First-principles data

ScInW₂O₈ (space group P3̄m1), external pressure of 8 GPa; LDA; theoretical minimum direct energy gap 2.280 eV
Cd₂SnSe₂S₂ (space group Fmm2); LAK; theoretical minimum direct energy gap 1.960 eV
Zn2SeTe (space group R3m), +3% biaxial strain in the (0001) plane; TASK; theoretical minimum direct energy gap 1.853 eV; vs expt.: unstrained ZnSe0.5Te0.5 (alloy, F-43m): band gap = 2.12 eV
HfO2 (space group Pca21), +1% uniaxial strain along [100]; LAK; theoretical minimum direct energy gap 5.287 eV; vs expt.: unstrained HfO2 (phase not stated): smallest direct gap = 5.9 eV
NaAg₃TiS₄ (space group P4̄3m); M08-SO; theoretical minimum direct energy gap 5.338 eV
Ga₃PO₇ (space group R3m), with the lattice vectors of Al₃PO₇; DD-RSH-CAM; theoretical minimum direct energy gap 8.619 eV
MgCdSTe (space group R3m), biaxially strained by +1% in the (0001) plane; HSE06; theoretical minimum direct energy gap 1.651 eV
Ga₅AlP₃As₃ (space group P3m1); r2SCAN; theoretical minimum direct energy gap 1.369 eV
In₃GaSb₄ (space group I4̄2m); HSEsol+SOC (remark: doubtful: the gap is so narrow that the bands may be crossed or inverted); theoretical minimum direct energy gap 0.016 eV
Cs₂SiCl₆ (space group Fm3̄m); LDA; theoretical minimum direct energy gap 3.007 eV
Cs₃KAuI₂Cl (space group Pm); DD-r²SCANH; theoretical minimum direct energy gap 5.432 eV
BaSr₂O₃ (space group Immm); PBEsol; theoretical minimum direct energy gap 2.377 eV